Computed values

Task: estimate the HISS result for the (001) surface of InAlSe2 in C2/c, monoclinic (9.8 Å film).
Answer: theoretical band-gap energy 2.00 eV

Q: What does r2SCAN meta-GGA give for the (010) surface of InAlPSb in P21/m, monoclinic (9.9 Å film)?
A: The electron work function is 4.48 eV.

Task: estimate the DFT (PBEsol) result for the (110) surface of Sr2CaMg3 in P4/mmm, tetragonal (5.7 Å film).
Answer: N(E) within ~0.2 eV of EF 0.978 states/eV per atom

Q: What does HSE06 hybrid DFT give for Ga2Al3AsSb4 in Cm, monoclinic?
A: The ΔHf is -0.31 eV per atom.

Task: estimate the optB88-vdW result for the (010) surface of La3NTeSe in P21/m, monoclinic (4.2 Å film) (remark: doubtful: it includes the strain energy of another functional's geometry).
Answer: specific surface energy 0.82 J m⁻²

Task: estimate the MGGAC result for a sheet of VPO5.
Answer: electron affinity (EA) 6.15 eV

Q: What does r2SCAN meta-GGA give for Cd substituting for In in InAsS4 in I-4 (1 in 5)?
A: The cell length a is 5.792 Å, the lattice parameter c is 9.358 Å, the average distance from the dopant site to its 4 nearest neighbors is 2.550 Å and the relative variation of the volume per atom is -0.574 %.

Q: What does r2SCAN meta-GGA give for ZrTiO4 in C2/m, monoclinic?
A: The ΔHf is -3.52 eV per atom.
In the lab, ZrTiO4 (Pbcn) shows a formation enthalpy of -2024.1 kJ/mol (298 K).